Simulation summary

formula; space group; case; method; result
Au₂CdHfSe₂Te₂; Fmm2, no. 42; lattice fixed to that of Ag₂CdHfSe₂Te₂; PBEsol; calculated VBM–CBM gap 0.28 eV
Cd₆S₃Se₂Te; P3m1, no. 156; -; MACE-MPA-0 (machine-learned potential); enthalpy of formation -0.59 eV per atom
Ba₂NRuZn; P4/mmm, no. 123; -; PBEsol; "density 6.263 g/cm^3; mean nearest-neighbour distance 2.566 Å; cell parameter a 5.646 Å; cell length c 3.786 Å; average Ru-site bond length (2 nearest neighbors) 1.893 Å"
Al₄Rh₃Ru; P4/mmm, no. 123; -; HSE12; calculated VBM–CBM gap 0.00 eV